First-principles data

Task: estimate the HSE06 hybrid DFT result for CaTl2I4 (C2/m) (at 3 GPa).
Answer: calculated minimum direct band gap 3.309 eV